Calculated properties

Ca4CuSe5 (No. 71) | r2SCAN | density of states within about 0.4 eV of the Fermi level 0.412 states/eV per atom
Ge13C (No. 119), point defect Sb_Ge (site 4 of 7), sublattice concentration 1/26 | r2SCAN | substitution energy 1.02 eV
LaCoNiAs2 (I-4m2), (100) surface, 6.1 Å film | HSE06 | theoretical band gap 0.00 eV
Ni4ZnAl(100) surface (No. 12), d_slab = 3.8 Å | HISS (remark: doubtful: it includes the strain energy of another functional's geometry) | surface energy 2.11 J/m²
ZnSiO3 (Ibam), Sb substituting for Si, 1 in 12 | HSE06 (remark: doubtful: it includes the strain energy of another functional's geometry) | substitution energy 6.10 eV
Pd5Au4Bi (No. 123) | PBEsol | volume 16.6 Å³ per atom
Cs2AuMnBr6(100) surface (No. 139), d_slab = 3.9 Å | r2SCAN | electron affinity 5.24 eV
Ti2Fe2IrRhAl2 (P-4m2) | LDA | theoretical gap between filled and empty levels 0.000 eV
Co2FeSi (No. 225), point defect Sb_Si, sublattice concentration 1/8 | PBEsol | density of states within about 0.4 eV of the Fermi level 1.082 states/eV per atom | net spin moment of the cell 42.59 μB | largest spin moment on one atom 2.712 μB
Hf6CN5(010) surface (No. 65), d_slab = 6.8 Å | r2SCAN (remark: doubtful) | density of states within about 0.2 eV of the Fermi level 0.192 states/eV per atom
Rb2CuAuCl2Br4(100) surface (No. 139), d_slab = 11.1 Å | HISS (remark: doubtful: it includes the strain energy of another functional's geometry) | surface energy 0.10 J/m²
RhPdZnAl (No. 99) | HSE06 | theoretical band gap 0.00 eV
Ag2HgGeSSe3(010) surface (No. 8), d_slab = 8.3 Å | r2SCAN | ionization potential 6.07 eV
HfZrS2Se2 (No. 11) | rVV10 | volume 24.6 Å³ per atom
A15 V3Pd (Pm-3n), Pt substituting for V, 1 in 24 | PBEsol | substitution energy -0.94 eV
SnSb2Te4 (No. 166) | HSE12s | theoretical widest gap near the Fermi level 0.492 eV | theoretical gap between filled and empty levels 0.492 eV